ordered AlSe0.5S0.5 [P63mc, no. 186] was studied in PET-OMat-S+D3(BJ) (machine-learned potential), where its Hill-averaged shear modulus GH equals 19.12 GPa, its E_VRH equals 48.03 GPa, its C11 equals 97.82 GPa, its C12 equals 28.61 GPa, its C13 equals 9.06 GPa and its C33 equals 40.75 GPa.
A sheet of WSTe was studied in r2SCAN (remark: doubtful), where its E_vac − E_VBM equals 5.94 eV.